First-principles data

Ti$_2$Nb$_4$C$_3$S$_3$ (space group C2/c) by DFT-r2SCAN -> ρλ product along the least favorable axis 33.1 ×10⁻¹⁶ Ω m²
La$_2$MgRh$_3$Ge$_4$ (space group P$\bar{4}$m2) by DFT-r2SCAN -> imaginary part of the dielectric constant due to interband transitions at 0.5 eV 73, imaginary part of the dielectric constant due to interband transitions at 0.75 eV 50, imaginary part of the dielectric constant due to interband transitions at 1 eV 31, imaginary part of the dielectric constant due to interband transitions at 1.25 eV 24, imaginary part of the dielectric constant due to interband transitions at 1.5 eV 17, imaginary part of the dielectric constant due to interband transitions at 2 eV 10
CaYMgIn (space group F$\bar{4}$3m) by DFT-r2SCAN -> theoretical VBM–CBM gap 0.00 eV
Li$_4$FeNbO$_6$ (space group C2) by r2SCAN+U -> 3d orbital population per Fe atom (occupied states) 5.7, occupied Fe 3d band center relative to the valence band maximum -5.56 eV, 4d orbital population per Nb atom (occupied states) 2.6, occupied Nb 4d band center relative to the valence band maximum -4.12 eV, 2p orbital population per O atom (occupied states) 5.1, occupied O 2p band center relative to the valence band maximum -2.48 eV
Fr$_2$NaPuCl$_6$ (space group Fm$\bar{3}$m) by r2SCAN+U -> 6d orbital population per Pu atom (occupied states) 1.9, 5f orbital population per Pu atom (occupied states) 5.2, occupied Pu 5f band center relative to the valence band maximum -0.54 eV, 3p orbital population per Cl atom (occupied states) 5.6, occupied Cl 3p band center relative to the valence band maximum -2.68 eV
PaHBr$_2$ (space group P6$_3$/mmc) by r2SCAN+rVV10 -> E$_f$ -1.28 eV atom⁻¹
Tl$_2$PtNp$_3$O$_{12}$ (space group R$\bar{3}$m) by DFT-r2SCAN -> m$_e$* (DOS) 1.9 m_e, effective density of states in the conduction band at 300 K 6.5e+19 per cm³, energy separation to the next conduction band of the same spin 0.06 eV, opposite-spin CB edge relative to the overall CB minimum 0.07 eV, hole effective mass 2.1 m_e, DOS effective mass m*$_{DOS}$ (holes) 1.6 m_e
FeAl$_6$Ge$_2$ (space group P$\bar{6}$2m) by DFT-r2SCAN -> 3d orbital population per Fe atom (occupied states) 7.2, Fe 3d-band center vs. E$_F$ (occupied states) -2.06 eV, 3p orbital population per Al atom (occupied states) 1.9, Al 3p-band center vs. E$_F$ (occupied states) -4.70 eV, 4s orbital population per Ge atom (occupied states) 1.3, Ge 4s-band center vs. E$_F$ (occupied states) -8.72 eV